First-principles data

With r2SCAN, we obtain for Sn6Nb6Tb [P6/mmm] a Bader partial charge averaged over Tb sites of 1.47 e, a Bader partial charge averaged over Nb sites of 0.49 e and a Bader partial charge averaged over Sn sites of -0.74 e.